Simulation summary

C12H12CrO6 (R3, #146), at 1 GPa by HSE06+D3(BJ) => calculated E_g^dir 4.467 eV